According to RPBE//rev-vdW-DF2, an adlayer of atomic N on Si-terminated IrSi(011) (axes b < a < c) (surface cell area 1.57 nm²) (remark: not checked against measurements; the surface itself rearranges; at best metastable in rev-vdW-DF2; the thin slab's top layer has slid) has a mean formation energy per adsorbate (10.2 per nm², against N2(g)) of 1.08 eV and a mean formation energy per adsorbate (11.4 per nm², against N2(g)) of 1.11 eV.
According to PBEsol on r2SCAN geometries, Cu diffusion via vacancies in MoN (Pnma, orthorhombic) (substituting for Mo, with an Mo vacancy partner, cell setting b < c < a, rich conditions bounded by the elemental phases or by spontaneous vacancy formation, other compounds neglected) (remark: the same calculation in r2SCAN missed its lab check; the perfect host can distort, which makes this less sure; a structure wasn't relaxed in its final electronic state; diffusion in real samples may be far faster) has an activation energy of diffusion with equilibrium vacancies (Mo-rich) of 3.68 eV and an activation energy of diffusion with equilibrium vacancies (N-rich) of 2.61 eV.
At the ωB97M-V//ωB97X-D3(BJ) level, the GaCl⁺ + OH + 2e⁻ channel in electron ionization of gas-phase GaCl(OH) (remark: not checked against measurements) shows a thermochemical threshold energy at 0 K of 11.90 eV.
According to B2GP-PLYP-D3(BJ)//ωB97X-D3(BJ), the gas-phase dissociative ionization e⁻ + W(CO)5(PH3) → W(CO)5 + PH3⁺ + 2 e⁻ (remark: not checked against measurements) has a thermochemical threshold energy at 0 K of 11.56 eV.
According to harmonic transition-state theory on r2SCAN+rVV10//rev-vdW-DF2, the reaction RuO(dmpd)* → Ru(dmpd)* + O* on Ru(0001) (dmpd: 2,4-dimethylpentadienyl) (remark: the same calculation in rev-vdW-DF2 missed its lab check on barriers; the barrier may be far too high, as the path may not begin at the reactant's lowest pose) has a log10 of the forward rate constant in s⁻¹ (200 °C) of 7.8, a log10 of the forward rate constant in s⁻¹ (300 °C) of 8.7, a log10 of the forward rate constant in s⁻¹ (400 °C) of 9.3 and a log10 of the backward rate constant in s⁻¹ (300 °C, per site at unit coverages) of 6.5.
At the DD-r2SCAN level, a Fe_i center in quartz (SiO2) (P3221, trigonal) (N↑ − N↓ equivalent to 3 μB at q = +1 and 4 μB at q = 0, higher-lying local minimum at q = +1) (remark: from an extrapolated curve; such values missed their lab check) shows a relaxation energy (charge 0, from the geometry of charge +1) of 2.68 eV.
At the HSE06 on r2SCAN+rVV10 geometries level, Mg-doped polar orthorhombic Hf0.5Zr0.5O2 (Pca2₁) with Mg on 6.25% of cation sites and charge-compensating vacancies on 3.12% of O sites (cell relaxed to zero stress, single Hf15Zr15Mg2O62 SQS, all units switched together through Pbcm, oxygen penetrating the cation planes) (remark: not checked against measurements) shows a switching barrier of 180.6 meV per formula unit.
At the DFT (PBEsol) level, Al3/Ir(111) (putative global minimum, unreacted with the surface) (remark: the same calculation in r2SCAN+rVV10 missed its lab check) shows a binding energy per atom against isolated adatoms (positive if bound) of 0.17 eV, an energy to detach one atom as an isolated adatom of 0.44 eV, an energy per atom relative to the bulk metal of -1.07 eV and a binding energy per atom against free atoms (positive if bound) of 4.88 eV.
According to HSE06-D3(BJ)//r2SCAN+rVV10, the reaction N-SiH2(NEt2)* + H → N-SiH(NEt2)* + H2 (hydrogen abstraction by a radical; following N-H* + SiH2(NEt2)2 → N-SiH2(NEt2)* + HNEt2; the grafted Si is bonded to one NH of the surface) on β-Si3N4(0001) with 6.0 NH2 and 6.0 NH per nm² (1.50 nm² cell) has a calculated gap of the thin slab with its surface states (before the step) of 4.20 eV, a highest occupied level of the slab (before the step, relative to vacuum) of -4.97 eV, a lowest unoccupied level of the slab (before the step, relative to vacuum) of -0.77 eV, a calculated gap of the thin slab with its surface states (after the step, with any gaseous product gone) of 2.65 eV, a highest occupied level of the slab (after the step, with any gaseous product gone, relative to vacuum) of -4.19 eV and a lowest unoccupied level of the slab (after the step, with any gaseous product gone, relative to vacuum) of -1.54 eV.
At the r2SCAN meta-GGA level, the N_i-N_i complex in α-GaN (charge +2, Cs symmetry, local vibrational mode: the 6th highest of 8 found about its light atoms, mostly of atoms other than the defect's N and N, in a phonon gap) (remark: the defect has a further local mode, which wasn't calculated) shows a share of the mode's kinetic energy (on an N 1.36 Å from the defect's N) of 0.40, a share of the mode's kinetic energy (on an N 1.34 Å from the defect's N) of 0.39, a share of the mode's kinetic energy (on the other of the defect's two N) of 0.05, a share of the mode's kinetic energy (on one of the defect's two N) of 0.04 and a share of the mode's kinetic energy (on a Ga 1.90 Å from the defect's N) of 0.03.
According to HSE06 (relaxed in HSE06), interstitial O2 in amorphous Ga-Zn-O (Ga:Zn = 5:1) (site beside a cavity, triplet O2 when q = 0, no metal–O bond at either end, n-type limit with EF at the CBM, vs. O2 gas) (remark: a learned potential made the glass; not checked against measurements, and a related check on crystals missed; without dispersion; one site in one model) has a formation energy (charge 0) of 1.06 eV, a formation energy (charge -1) of 0.07 eV and a formation energy (charge -2) of -0.88 eV.
At the scalar-relativistic ωB97M-V level, the Se–Se pair (neutral atoms, isolated) (lowest-energy electronic solution found, head-on encounter, energy as ECM) (remark: not checked against measurements) shows a distance of closest approach (at 1000 eV) of 0.609 Å and a distance of closest approach (at 3000 eV) of 0.4232 Å.
At the r2SCAN+rVV10 level, HfCl4 adsorbed on aminated monoclinic HfO2(001), with 3.8 bridging NH2 and 3.8 bridging OH per nm² (adsorbed without dissociation, 0.95/nm²) (remark: not checked against measurements; the surface is metastable, as it has a lower form) shows an adsorption energy (negative if bound) of -2.40 eV.
At the LAK ΔSCF on r2SCAN geometries level, a Zn atom (with a share of the trapped electrons; neighbours O at 1.93, 2.00 and 2.07 Å; nearest metal In at 2.54 Å; 1.54 Å from the defect) at an O vacancy (charge 0; the missing O was bonded to 1 In and 3 Zn; nearest metals In at 1.5 Å, Zn at 1.5 Å, Zn at 2.4 Å, Zn at 2.9 Å and In at 3.5 Å) in non-crystalline In–Ga–Zn oxide with [In]:[Ga]:[Zn] = 5:1:6 (remark: not checked against measurements; a learned potential made the glass; it may ionize in a larger cell) shows a core-level Zn 2p binding-energy shift (relative to its element's mean in the defect-free film) of -0.28 eV.
At the B2GP-PLYP-D3(BJ)//ωB97X-D3(BJ) level, dissociative electron capture by gaseous Pd(PF3)3 to form the Pd(PF3)2⁻ anion and neutral PF3 (remark: not checked against measurements) shows a thermochemical threshold energy at 0 K of 0.32 eV.
According to r2SCAN-D4/SMD//B3LYP-D4, the aqueous reaction CH3C(O)OOH + SiH2(OH)(GeH3) → CH3COOH + SiH2(OH)(OGeH3) (undissociated molecules at 1 mol/L in pure water, no explicit solvent) (remark: checked against only a few measurements) has a Gibbs energy of reaction at 25 °C of -445.0 kJ/mol.
At the r2SCAN+rVV10 level, an m-HfO2 (-111) slab in vacuum (P21/c, 6 cation layers) (bare, doped with 1 La for Hf and 1 F for O per 44 Å² cell, dopants in the outermost cation layer) (remark: not checked against measurements; the k-mesh can miss a band edge) shows an ionisation energy (face near the dopants) of 5.85 eV, an ionisation energy (far face) of 6.84 eV, an electron affinity (face near the dopants) of 1.69 eV, an electron affinity (far face) of 2.69 eV and a calculated band gap (counting any surface states) of 4.16 eV.
According to HSE06 hybrid DFT, the vanadium interstitial in diamond cubic Si (ground-state configuration in each charge state) (remark: the spin is unsure; a doubtful electronic state) has a transition level above the valence band top at a hydrostatic volume change of -1.5% (+2/+1) of 0.420 eV, a transition level above the valence band top at a hydrostatic volume change of +1.5% (+2/+1) of 0.442 eV, a transition level above the valence band top at -2% biaxial strain in the (001) plane (+2/+1) of 0.300 eV, a transition level above the valence band top at +2% biaxial strain in the (001) plane (+2/+1) of 0.268 eV, a transition level above the valence band top at -1% strain under uniaxial stress along [110] (+2/+1) of 0.351 eV and a transition level above the valence band top at +1% strain under uniaxial stress along [110] (+2/+1) of 0.397 eV.
At the RPBE//rev-vdW-DF2 level, the reaction of adsorbed NH2 with adsorbed O to give adsorbed NH and adsorbed OH on Al-terminated γ-TiAl(110) (remark: the saddle has no imaginary mode on a rigid slab; a lower minimum lies just before the saddle) shows an activation barrier from the separately adsorbed reactants of 1.14 eV.
According to r2SCAN meta-GGA, monoclinic (P21/c) HfO2 with Ta on 12.5% of the cation sites and N on 6.25% of the anion sites (stress-free, one quasi-random Hf28Ta4O60N4 cell) (remark: not checked against measurements) has an energy relative to the polar Pca21 phase of -76.5 meV per formula unit.
According to PW6B95-D3(BJ)//ωB97X-D3(BJ), the RhH(CO)2···AlH2Cl product complex formed by gas-phase ligand exchange between RhCl(CO)2 and AlH3 (total electron spin 0) (remark: not checked against measurements) has an enthalpy at 298 K relative to the separated reactants of -280.2 kJ/mol.
According to LAK on r2SCAN geometries, an O atom (bonded to 1 In, 1 Ga and 2 Zn; 3.91 Å from the defect) at interstitial H (charge +1; as a hydroxyl; nearest metals Zn at 2.2 Å, Ga at 2.4 Å, In at 2.5 Å, In at 2.8 Å and In at 2.9 Å) in non-crystalline In–Ga–Zn oxide with [In]:[Ga]:[Zn] = 5:1:3 (remark: such values missed their lab check; a learned potential made the glass) has a quadrupole coupling C_Q of ¹⁷O of 4.21 MHz.
According to r2SCAN+rVV10, the reaction Si-C + HF → Si-F + H-C of one molecule with one Si-C bond in a-SiBCN (8 at.% H, Si28B24N54C8H10 supercell) (attack on Si bonded to 3 N and 1 C, cleaving one typical 1.9 Å bond to C that carries 2 B and 2 Si, at 99°, 107° and 119° to that bond) (remark: this method missed its lab check on reaction energies; the glass is a bond-switching model; other bonds change too; this glass's gap and easiest reactions may be those of defects; the molecule splits at another bond first) has a free energy of reaction (each gas at 1 bar, 25 °C) of 0.32 eV, a free energy of reaction (each gas at 1 bar, 400 °C) of 0.93 eV and a free energy of reaction (each gas at 1 bar, 900 °C) of 1.73 eV.
According to r2SCAN+rVV10, W(110) + 10.6 O/nm² (adsorbed on the bare surface) (0.85 nm² surface cell) has a mean Bader charge (added O bonded to 3 W) of -1.11 e and a mean O-W bond length (added O bonded to 3 W) of 2.050 Å.